First-principles data

Calculations on the neutral W vacancy in tungsten chloride WCl4 [#12] (40-atom cell) with DFT-HSE06 (remark: doubtful) yield a calculated largest Eg near the Fermi energy of 0.432 eV and a calculated energy of the lowest unoccupied state relative to the highest occupied state of 0.432 eV. Calculations on the Sc-Ni-Cu compound Sc3NiCu2 [#65] with DFT-HSE06 yield a density of electronic states g(E) within roughly 0.4 eV on either side of the Fermi level of 0.525 states/eV per atom. With PBEsol+DMFT, we obtain for the neutral Ta vacancy (site 1 of 2) in tantalum vanadium nitride Ta3V2N5 [#187] (40-atom cell) a highest long-lived on-site d-electron moment in the paramagnetic (PM) phase of 0.029 μ_B and a largest equal-time local magnetic moment of any d shell of 1.708 μ_B. Calculations on ScAl2Si2 [P-3m1] with HSE12 yield a calculated VBM–CBM gap of 0.00 eV. Calculations on a (100)-oriented surface of YZnSbO [#129] (4.0 Å film) with DFT-HSE06 yield a calculated Eg^dir of 1.088 eV. Calculations on a (10-10)-oriented surface of Sc-Rh-Pd-Ga compound Sc3Rh2PdGa3 [#189] (12.4 Å film) with optB88-vdW yield a vacuum work function of 4.02 eV. Calculations on a Na atom occupying a Ta lattice site in C15 TaCr2 (1 in 8) with DFT-r2SCAN yield a substitution energy E_sub of 4.13 eV. With SevenNet-0 (machine-learned potential), we obtain for the Co-Pd-Ni compound Co2Pd2Ni3 [#44] a ΔEf of 0.09 eV/atom.